With r2SCAN, we obtain for MgPd6In5 (space group Cmmm) a mean Bader charge (Mg) of 1.61 e, a mean Bader charge (Pd) of -0.75 e and a mean Bader charge (In) of 0.58 e.
With r2SCAN+rVV10, we obtain for C5H11GdO8 (space group P21/m) a Curie Weiss temperature of -0.42 K.
Calculations on Hf2ZrZn6 (space group P6/mmm) with r2SCAN yield a mean Bader basin volume (Hf) of 15.7 Å³, a mean Bader basin volume (Zr) of 15.5 Å³ and a mean Bader basin volume (Zn) of 17.2 Å³.
With r2SCAN, we obtain for AgIn4Sn (space group Fddd) a states at the Fermi level per eV per atom of its element (Ag 4d) of 0.056, a states at the Fermi level per eV per atom of its element (In 5s) of 0.13, a states at the Fermi level per eV per atom of its element (In 5p) of 0.31, a states at the Fermi level per eV per atom of its element (Sn 5s) of 0.087 and a states at the Fermi level per eV per atom of its element (Sn 5p) of 0.50.